DFT results

Compound, Case, Method, Remark, Reactant complex energy with respect to the isolated molecule and the empty glass [eV]
amorphous Si₄O₅N₂ network, "reaction Si-O + HF → Si-F + H-O of one molecule with one Si-O bond, for one reaction site picked to give a low-energy product, where O joining 2 Si at 91° is displaced from Si bonded to 2 O and 2 N, breaking a 1.65 Å bond", rev-vdW-DF2 on r2SCAN+rVV10 geometries, not checked against measurements; a learned potential made the glass, -0.02